First-principles data

At the r²SCAN level, an O atom (bonded to 3 Ga; 3.12 Å from the defect) at an O vacancy holding one H (charge +1; as H on metal; the missing O was bonded to 3 Ga; nearest metals Ga at 1.6 Å, Ga at 2.0 Å, Ga at 3.0 Å, Ga at 3.1 Å and Zn at 3.3 Å) in amorphous Ga-Zn oxide (Ga:Zn = 5:1) (remark: such values missed their lab check; a learned potential made the glass; includes a lasting rearrangement of the glass) shows a quadrupole coupling C_Q of ¹⁷O of 6.17 MHz and a field-gradient asymmetry η of 0.33. According to LAK on r2SCAN geometries, an O atom (bonded to 3 In and 1 Zn; 3.17 Å from the defect) at an O vacancy (charge +2; the missing O was bonded to 2 In and 1 Zn; nearest metals Zn at 2.2 Å, In at 2.3 Å, In at 2.9 Å, Ga at 3.0 Å and In at 3.6 Å) in amorphous In-Ga-Zn oxide (In:Ga:Zn = 10:1:1) (remark: such values missed their lab check; a learned potential made the glass) has a quadrupole coupling C_Q of ¹⁷O of -3.21 MHz. At the HSE06 on r2SCAN geometries level, an O atom (bonded to 4 Zn; 3.77 Å from the defect) at an O vacancy holding one H (charge -1; as H on metal; the missing O was bonded to 2 In and 2 Zn; nearest metals Zn at 1.9 Å, In at 2.1 Å, Zn at 2.7 Å, In at 3.0 Å and Ga at 3.2 Å) in amorphous oxide with a metal composition of In:Ga:Zn = 1:1:2 (remark: such values missed their lab check; a learned potential made the glass; metals trap two of the electrons, and in HSE06 such forms are almost never as stable as charge +1) shows a quadrupole coupling C_Q of ¹⁷O of -1.82 MHz. At the LAK on r2SCAN geometries level, an O atom (bonded to 2 In and 2 Zn at 1.92 to 2.29 Å) in indium zinc oxide (amorphous, 2 In per 1 Zn) (defect-free, quenched sample 8) (remark: such values missed their lab check; a learned potential made the glass) shows a quadrupole coupling C_Q of ¹⁷O of -1.25 MHz. At the LAK on r2SCAN geometries level, an O atom (bonded to 2 In and 1 Ga; 3.76 Å from the defect) at an O vacancy holding two H (charge 0; as two H on metals; the missing O was bonded to 3 In and 1 Zn; nearest metals In at 2.2 Å, Zn at 2.2 Å, In at 2.3 Å, In at 2.5 Å and Ga at 3.2 Å) in amorphous oxide with a metal composition of In:Ga:Zn = 4:1:1 (remark: such values missed their lab check; a learned potential made the glass) shows a quadrupole coupling C_Q of ¹⁷O of 4.95 MHz. According to r²SCAN, an O atom (bonded to 2 In and 1 Ga; to 3 In and 1 Ga without the defect; 3.95 Å from the defect) at an O vacancy with one H 2.6 Å away (charge -1; as H on metal; the missing O was bonded to 2 In and 1 Ga; the metals nearest to the vacant site are In at 1.4 Å, In at 1.9 Å, Ga at 2.2 Å, In at 3.4 Å and In at 3.4 Å) in amorphous In-Ga oxide (In:Ga = 2:1) (remark: such values missed their lab check; a learned potential made the glass; metals trap two of the electrons, and in HSE06 such forms are almost never as stable as charge +1; the sign means little, as η is near 1) has a quadrupole coupling C_Q of ¹⁷O of -2.39 MHz and a field-gradient asymmetry η of 0.97. According to r²SCAN, an O atom (bonded to 2 In and 1 Ga; 3.71 Å from the defect) at an O vacancy holding one H (charge +1; as H on metal; the missing O was bonded to 2 In, 1 Ga and 1 Zn; nearest metals Ga at 1.8 Å, Zn at 2.1 Å, In at 2.2 Å, In at 2.5 Å and In at 3.4 Å) in amorphous In-Ga-Zn oxide (In:Ga:Zn = 3:2:1) (remark: such values missed their lab check; a learned potential made the glass) has a quadrupole coupling C_Q of ¹⁷O of 4.46 MHz and a field-gradient asymmetry η of 0.67. According to HSE06 on r2SCAN geometries, an O atom (bonded to 2 In and 1 Zn; 3.51 Å from the defect) at an O vacancy (charge 0; the missing O was bonded to 4 Zn; nearest metals Zn at 1.5 Å, Zn at 1.6 Å, Zn at 1.7 Å, Zn at 2.9 Å and Zn at 3.2 Å) in amorphous oxide with a metal composition of In:Ga:Zn = 5:1:6 (remark: such values missed their lab check; a learned potential made the glass; the sign means little, as η is near 1) has a quadrupole coupling C_Q of ¹⁷O of 5.04 MHz. At the LAK on r2SCAN geometries level, an O atom (bonded to 1 Ga and 2 Zn; 2.80 Å from the defect) at interstitial H (charge -1; as H on metal; nearest metals Ga at 1.6 Å, Zn at 2.2 Å, Ga at 2.5 Å, Zn at 2.9 Å and Zn at 3.0 Å) in gallium zinc oxide (amorphous, 1 Ga per 1 Zn) (remark: such values missed their lab check; a learned potential made the glass; usually not the lowest form at this charge) shows a quadrupole coupling C_Q of ¹⁷O of 4.92 MHz. At the r²SCAN level, an O atom (bonded to 3 Ga; 2.54 Å from the defect) at an O vacancy (charge +2; the missing O was bonded to 4 Ga; nearest metals Ga at 2.0 Å, Ga at 2.1 Å, Ga at 2.5 Å, Ga at 2.7 Å and Ga at 3.1 Å) in amorphous form of Ga2O3 (remark: such values missed their lab check; a learned potential made the glass) shows a quadrupole coupling C_Q of ¹⁷O of 6.32 MHz and a field-gradient asymmetry η of 0.26. At the r2SCAN with semicore states level, an O atom (bonded to 2 Ga and 1 Zn at 1.82 to 1.98 Å) in amorphous oxide with a metal composition of In:Ga:Zn = 2:3:1 (defect-free, quenched sample 4) (remark: such values missed their lab check; a learned potential made the glass) shows a quadrupole coupling C_Q of ¹⁷O of 3.93 MHz. According to LAK on r2SCAN geometries, an O atom (bonded to 2 In and 1 Zn; 2.66 Å from the defect) at interstitial H (charge -1; as H on metal; nearest metals In at 1.8 Å, In at 1.9 Å, Zn at 2.2 Å, Zn at 3.5 Å and In at 3.5 Å) in indium zinc oxide (amorphous, 5 In per 1 Zn) (remark: such values missed their lab check; a learned potential made the glass; usually not the lowest form at this charge) has a quadrupole coupling C_Q of ¹⁷O of 2.52 MHz. According to LAK on r2SCAN geometries, an O atom (bonded to 1 In, 1 Ga and 1 Zn; 3.77 Å from the defect) at an O vacancy holding one H (charge -1; as H on metal; the missing O was bonded to 3 In; nearest metals In at 1.7 Å, In at 1.7 Å, In at 2.2 Å, Zn at 3.1 Å and Zn at 3.3 Å) in low-density a-InGaZnO4 model with ρ = 4.75 g·cm⁻³ (remark: such values missed their lab check; a learned potential made the glass; it may ionize in a larger cell; metals trap two of the electrons, and in HSE06 such forms are almost never as stable as charge +1) has a quadrupole coupling C_Q of ¹⁷O of 5.64 MHz. According to r2SCAN with semicore states, an O atom (bonded to 3 In and 1 Ga at 1.87 to 2.35 Å) in amorphous In-Ga oxide (In:Ga = 1:1) (defect-free, quenched sample 5) (remark: such values missed their lab check; a learned potential made the glass) has a quadrupole coupling C_Q of ¹⁷O of -2.03 MHz. At the r2SCAN with semicore states level, an O atom (bonded to 3 In and 1 Zn at 1.97 to 2.21 Å) in amorphous oxide with a metal composition of In:Ga:Zn = 3:1:1 (defect-free, quenched sample 7) (remark: such values missed their lab check; a learned potential made the glass) shows a quadrupole coupling C_Q of ¹⁷O of 2.65 MHz. According to LAK on r2SCAN geometries, an O atom (bonded to 2 In and 2 Zn at 2.05 to 2.19 Å) in indium zinc oxide (amorphous, 1 In per 1 Zn) (defect-free, quenched sample 7) (remark: such values missed their lab check; a learned potential made the glass) has a quadrupole coupling C_Q of ¹⁷O of -1.05 MHz. At the LAK on r2SCAN geometries level, an O atom (bonded to 3 Ga; 2.57 Å from the defect) at interstitial H (charge -1; as H on metal; nearest metals Ga at 1.6 Å, Ga at 1.8 Å, Zn at 2.8 Å, Ga at 3.1 Å and In at 3.2 Å) in amorphous oxide with a metal composition of In:Ga:Zn = 1:4:1 (remark: such values missed their lab check; a learned potential made the glass; usually not the lowest form at this charge) shows a quadrupole coupling C_Q of ¹⁷O of 5.75 MHz. According to r²SCAN, an O atom (bonded to 1 In and 3 Zn; 2.95 Å from the defect) at an O vacancy (charge +2; the missing O was bonded to 4 Zn; nearest metals Zn at 2.1 Å, Zn at 2.6 Å, Zn at 2.8 Å, Zn at 2.9 Å and Ga at 3.5 Å) in amorphous oxide with a metal composition of In:Ga:Zn = 1:3:6 (remark: such values missed their lab check; a learned potential made the glass) has a quadrupole coupling C_Q of ¹⁷O of -2.30 MHz and a field-gradient asymmetry η of 0.55. According to r2SCAN with semicore states, an O atom (bonded to 2 Ga and 1 Zn at 1.84 to 1.89 Å) in gallium zinc oxide (amorphous, 2 Ga per 1 Zn) (defect-free, quenched sample 8) (remark: such values missed their lab check; a learned potential made the glass) has a quadrupole coupling C_Q of ¹⁷O of 4.68 MHz. According to LAK on r2SCAN geometries, an O atom (bonded to 3 In; 3.39 Å from the defect) at an O vacancy holding one H (charge +1; as H on metal; the missing O was bonded to 2 Ga; nearest metals Ga at 1.8 Å, Ga at 2.0 Å, Ga at 2.7 Å, In at 3.3 Å and In at 3.6 Å) in indium gallium oxide (amorphous, 1 In per 2 Ga) (remark: such values missed their lab check; a learned potential made the glass) has a quadrupole coupling C_Q of ¹⁷O of 4.10 MHz. According to r2SCAN with semicore states, an O atom (bonded to 2 In and 2 Ga at 1.83 to 2.27 Å) in indium gallium oxide (amorphous, 1 In per 5 Ga) (defect-free, quenched sample 5) (remark: such values missed their lab check; a learned potential made the glass) has a quadrupole coupling C_Q of ¹⁷O of -2.90 MHz. According to LAK on r2SCAN geometries, an O atom (bonded to 1 Ga and 3 Zn; 3.53 Å from the defect) at interstitial H (charge +1; as a hydroxyl; nearest metals Zn at 2.3 Å, Zn at 2.3 Å, Zn at 2.5 Å, Zn at 2.6 Å and Zn at 2.6 Å) in amorphous Ga-Zn oxide (Ga:Zn = 1:5) (remark: such values missed their lab check; a learned potential made the glass) has a quadrupole coupling C_Q of ¹⁷O of 3.27 MHz. At the LAK on r2SCAN geometries level, an O atom (bonded to 2 In and 2 Ga; 3.42 Å from the defect) at an O vacancy (charge +2; the missing O was bonded to 3 In and 1 Ga; nearest metals In at 2.2 Å, Ga at 2.2 Å, In at 2.3 Å, In at 2.5 Å and In at 3.3 Å) in indium gallium oxide (amorphous, 3 In per 1 Ga) (remark: such values missed their lab check; a learned potential made the glass; the structure isn't a minimum in HSE06) shows a quadrupole coupling C_Q of ¹⁷O of -1.01 MHz. At the LAK on r2SCAN geometries level, an O atom (bonded to 2 Ga and 1 Zn at 1.81 to 1.95 Å) in amorphous In-Ga-Zn oxide (In:Ga:Zn = 1:2:1) (defect-free, quenched sample 6) (remark: such values missed their lab check; a learned potential made the glass) shows a quadrupole coupling C_Q of ¹⁷O of 4.40 MHz. At the LAK on r2SCAN geometries level, an O atom (of a hydroxyl; neighbours Zn at 2.04 Å (which has 4 O), Zn at 2.06 Å (4 O), Zn at 2.09 Å (4 O); H at 0.977 Å; 0.98 Å from the defect) at interstitial H (charge -1; as a hydroxyl; nearest metals Zn at 2.4 Å, Zn at 2.4 Å, Zn at 2.5 Å, Zn at 2.6 Å and Zn at 2.6 Å) in indium zinc oxide (amorphous, 1 In per 5 Zn) (remark: such values missed their lab check; a learned potential made the glass; it may ionize in a larger cell; metals trap two of the electrons, and in HSE06 such forms are almost never as stable as charge +1; includes a lasting rearrangement of the glass) shows a quadrupole coupling C_Q of ¹⁷O of -6.33 MHz and a field-gradient asymmetry η of 0.40. According to LAK on r2SCAN geometries, an O atom (bonded to 4 Zn; 2.76 Å from the defect) at an O vacancy holding two H (charge 0; as two H on metals; the missing O was bonded to 1 In, 1 Ga and 2 Zn; nearest metals Ga at 1.8 Å, Zn at 2.1 Å, In at 2.4 Å, Zn at 2.6 Å and Ga at 3.3 Å) in amorphous In-Ga-Zn oxide (In:Ga:Zn = 1:1:4) (remark: such values missed their lab check; a learned potential made the glass) has a quadrupole coupling C_Q of ¹⁷O of 1.36 MHz. At the HSE06 on r2SCAN geometries level, an O atom (bonded to 3 In; to 3 In and 1 Zn without the defect; 3.31 Å from the defect) at an O vacancy (charge +2; the missing O was bonded to 3 In and 1 Zn; nearest metals Zn at 2.1 Å, In at 2.2 Å, In at 2.4 Å, In at 2.6 Å and In at 3.5 Å) in amorphous oxide with a metal composition of In:Ga:Zn = 2:1:3 (remark: such values missed their lab check; a learned potential made the glass; includes a lasting rearrangement of the glass) shows a quadrupole coupling C_Q of ¹⁷O of 4.68 MHz. According to LAK on r2SCAN geometries, an O atom (bonded to 2 Ga and 1 Zn at 1.83 to 2.03 Å) (the lower in coupling of 2 such) in gallium zinc oxide (amorphous, 1 Ga per 2 Zn) (defect-free, quenched sample 6) (remark: such values missed their lab check; a learned potential made the glass) has a quadrupole coupling C_Q of ¹⁷O of 5.36 MHz.